crystal, space group, functional, remark, result
Sr2MnS3, "Pnma, orthorhombic", HSE06, -, calculated minimum direct energy gap 2.99 eV; calculated band gap in the presence of spin-orbit coupling 2.99 eV
PrAlO3, R-3c, HSE06, 4f levels left out, calculated minimum direct energy gap 5.50 eV